Calculated properties

At the r2SCAN ΔSCF on r2SCAN+rVV10 geometries level, a Ti atom (in C7H11NTi; bonded to N and 5 C, and to 2 O of the surface) of the adsorbed product of the step O-H* + O-Ti(C5H5)(NMe2)2* → (O)2Ti(C5H5)(NMe2)* + HNMe2 (earlier: TiCp(NMe2)3 binds at O-H and loses NMe2 as HNMe2) on anatase TiO2(001) hydroxylated to 4.7 terminal OH groups/nm² (coverage 0.78 per nm²) (remark: its lab check passed, but had no case like this; the real surface's full reconstruction is left out; its calibration, in a metal, may not carry over; the product may have lower forms; less sure for a transition metal in a compound) shows a Ti 2p3/2 binding energy (referenced to the vacuum level of the adsorbate-free surface, calibrated to one measured line) of 461.91 eV. According to PBEsol ΔSCF on r2SCAN+rVV10 geometries, a surface Ti atom (bonded to 5 N, and to Cl of the adsorbate; level with the adsorbate-free surface's top heavy atom; one of 3 alike) beside reacted GaCl3 (split into ClGa (on Ti) and 2 × Cl (on Ti)) on pristine TiN(100) (coverage 0.86 per nm²) (remark: its lab check passed, but had no case like this; its calibration, in a metal, may not carry over; other products may be lower) has a BE(Ti 2p3/2) relative to the Fermi edge with single-line experimental calibration of 455.08 eV.